A H–vacancy defect pair (Hᵢ–Va_Si) in zinc-blende SiGe (an ordered alloy, charge 0, spin 1/2, about Cs symmetry, nucleus: Ge with 4 Si at 2.40 to 2.41 Å, 3.96 Å from the atom with the most spin, mean of 2 alike) was studied in PBEsol on HSE06 geometries (remark: the isotropic part lacks core polarization), where its ⁷³Ge isotropic HF parameter a equals -9.61 MHz and its anisotropic ⁷³Ge hyperfine coupling constant b (A∥ = a + 2b) equals -1.96 MHz.

A vacant Ge site (VGe) in rutile GeO₂ in No. 136 (charge 0, spin 1, about Cs symmetry, nucleus: Ge with 6 O at 1.78 to 2.13 Å, 2.83 Å from the atom with the most spin) was studied in DD-PBE0 on HSE06 geometries (remark: a lower, rearranged state exists; the state is in doubt; the ground state is unsure; the isotropic part lacks core polarization), where its ⁷³Ge isotropic HF parameter a equals 0.52 MHz and its anisotropic ⁷³Ge hyperfine coupling constant b (A∥ = a + 2b) equals -0.55 MHz.

Within hybrid DFT (HSE06), a native Ge interstitial (Geᵢ) in Ge (at the measured lattice, charge +1, spin 1/2, about Cs symmetry, nucleus: Ge with 6 Ge at 2.47 to 2.88 Å, part of the defect, 2.49 Å from the atom with the most spin) (remark: this charge is never the stable one; the isotropic part lacks core polarization) is found to have a ⁷³Ge isotropic HF parameter a of 3.91 MHz and an anisotropic ⁷³Ge hyperfine coupling constant b (A∥ = a + 2b) of -4.97 MHz.

Within hybrid DFT (HSE06), a vacancy–Ge defect pair (VO–GeSi) in alpha-quartz SiO₂ in No. 154 (charge -1, spin 1/2, about C1 symmetry, nucleus: Ge with 3 O at 1.84 to 1.87 Å and 1 Si at 2.62 Å, part of the defect and with the most spin) (remark: a lower, rearranged state exists; the isotropic part lacks core polarization) is found to have a ⁷³Ge isotropic HF parameter a of -502 MHz and an anisotropic ⁷³Ge hyperfine coupling constant b (A∥ = a + 2b) of -11.2 MHz.

A Ge-vacancy complex (VSi–GeSi) in Si (charge +1, spin 1/2, about Cs symmetry, nucleus: Ge with 3 Si at 2.40 to 2.44 Å, part of the defect, 3.78 Å from the atom with the most spin) was studied in DD-PBE0 on HSE06 geometries (remark: sensitive to the k-mesh; the isotropic part lacks core polarization), where its ⁷³Ge isotropic HF parameter a equals -29.4 MHz and its anisotropic ⁷³Ge hyperfine coupling constant b (A∥ = a + 2b) equals -2.43 MHz.